Simulation summary

Formula; Case; Theory; Remark; Result
a-MoO3 with 4.1 OH/nm² (Mo native oxide model); "reaction C6H6N* + H2O → aniline + OH* at a full inhibitor layer of aniline (bound by aniline + OH* → C6H6N* + H2O; 2.7 per nm²), A = 1.46 nm² per cell"; r2SCAN+rVV10; "this method missed its lab check on layers' densities and losses; one patch of a glass that a learned potential made"; reaction energy between isolated reactants and isolated products 0.12 eV
amorphous phase of In-Ga-Zn-O with 5:1:6 cation stoichiometry; "In atom (with a share of the trapped electrons; neighbours O at 2.08, 2.16 and 2.19 Å; H at 2.24 Å; nearest metal Zn at 2.56 Å; 1.97 Å from the defect) at an O vacancy holding one H (charge -1; as H on metal; the missing O was bonded to 2 In and 2 Zn; nearest metals Zn at 1.8 Å, In at 2.0 Å, Zn at 2.3 Å, In at 2.7 Å and In at 3.7 Å)"; LAK on r2SCAN geometries; "such values missed their lab check, which had only other elements; a learned potential made the glass; it may ionize in a larger cell; metals trap two of the electrons, and in HSE06 such forms are almost never as stable as charge +1"; "C_Q (e²qQ/h) of ¹¹⁵In 255 MHz; electric-field-gradient (EFG) asymmetry η 0.87"